Calculated properties

compound; case; functional; remark; E_onset (O K-edge, σ = 0.25 Mb) [eV]; absorption-weighted mean photon energy ⟨E⟩ at the O K edge from 528 to 548 eV [eV]; photon energy of the 1st of 4 absorption maxima at the oxygen K edge [eV]; energy of the 2nd of 4 maxima in the oxygen K-edge X-ray absorption spectrum [eV]; O K-edge XANES peak position (peak 3 of 4) [eV]; O K-edge XAS peak position (4th of 4 peaks) [eV]
a-InGaZnO4 (low density, 5.24 g/cc); "O atom (neighbours Ga at 1.85 Å (which has 4 O), Zn at 1.91 Å (3 O), Zn at 2.06 Å (4 O), Zn at 2.08 Å (3 O); 3.04 Å from the defect) at an O vacancy (charge 0; the missing O was bonded to 1 Ga and 3 Zn; nearest metals Ga at 1.6 Å, Zn at 1.7 Å, Zn at 2.5 Å, Zn at 2.6 Å and Zn at 3.7 Å), 1 eV line broadening, absolute energy scale set by the measured peak of ZnO"; r²SCAN with a full core hole; "such values missed their lab check; a learned potential made the glass"; 532.39; 538.65; 533.5; 535.6; 537.3; 544.0